compound	symmetry	method	result
Au1 Rh6 Zn5	Immm	DFT (r2SCAN)	absorption of a small sphere in water (400 to 700 nm) 18 μm²/μm³; absorption of a small sphere in water (700 to 1350 nm) 5.8 μm²/μm³
Rb4HfO4	P-1	DFT (r2SCAN)	elastic constant (C44) 13.5 GPa; elastic constant (C55) 13.7 GPa; elastic constant (C66) 13.0 GPa; elastic constant (C14) -2.1 GPa; elastic constant (C15) 5.9 GPa; elastic constant (C16) -2.3 GPa
N3 Na3 Tc1	P2_1/c	hybrid DFT (HSE06)	computed least direct gap 2.53 eV; computed band gap with spin-orbit coupling 2.35 eV
C6 Cr23	Fm-3m	DFT (r2SCAN)	log moment slope with log volume 6.23; hydrostatic bulk modulus 71.6 GPa
NaBaRh4P4	Cmmm	DFT (r2SCAN)	interband ε2 (3 eV) 10; interband ε2 (5 eV) 5.2
Cu2 Ga1 Sr1	P6_3/mmc	DFT (r2SCAN)	interband ε2 (3 eV) 3.3; interband ε2 (5 eV) 5.1
stenonite (Sr2Al(CO3)F5)	-	DFT (r2SCAN)	mean Bader basin volume (Sr) 16.4 Å³; mean Bader basin volume (Al) 3.0 Å³; mean Bader basin volume (C) 3.2 Å³; mean Bader basin volume (O) 15.0 Å³; mean Bader basin volume (F) 14.0 Å³
Ga3 Rh4 Sn1	I4/mmm	DFT (r2SCAN)	mean Bader basin volume (Rh) 16.6 Å³; mean Bader basin volume (Ga) 11.3 Å³; mean Bader basin volume (Sn) 14.8 Å³